Computed values

Calculations on NF3 on p(2×2)-O/Ir(111), 0.25 ML O in fcc hollows (adsorbed as the whole molecule, 0.98 per square nanometre) with vdW-DF2 (remark: at best metastable, as a reacted form is lower in r2SCAN+rVV10) yield a shortest bond from adsorbate N to surface Ir of 1.97 Å.